Calculated properties

formula  space group  theory  remark  mixing enthalpy with respect to Cmmm Rb4HCl3 and Cmmm Rb4HI3 [meV/atom]
Rb4HICl2  Cmmm  MACE-MPA-0 (machine-learned potential)  doubtful: the cell and its end members may not have kept one structure  8.165